## cubic ZrN [Fm-3m, no. 225], chlorine diffusing interstitially, at rest Cl takes a site of N and pushes that atom out, at the highest saddle for diffusion in three dimensions, Cl next to 4 Zr and 4 N, host N displaced off the lattice sites
DFT-r2SCAN results
shortest Cl-Zr interatomic distance: 2.28 angstrom
shortest Cl-N interatomic distance: 2.28 angstrom
off-centre distance of chlorine from the closest ideal nitrogen site (vacated): 1.30 angstrom